When Sn2SiGeO8 (No. 71) is calculated with DFT-PBE, the volume is 10.7 Å³/atom.
When the (11-20) surface of Al2AsSb (R3m) (8.5 Å film) is calculated with DFT-PBE, the electron affinity is 4.13 eV.